AcSi2P2N7 [Pmn21] | r2SCAN | formation energy per atom -1.2 eV per atom
Li-Mg-Hf-Pd compound LiMgHfPd [P4/nmm, #129] | PBEsol | formation energy per atom -0.4 eV per atom
dolomite-type BaSn(BO3)2 | r2SCAN | formation energy per atom -2.6 eV per atom
copper titanium tantalum sulfide (CuTi2TaS6) [R-3, #148] | r²SCAN+rVV10 | formation energy per atom -1.3 eV per atom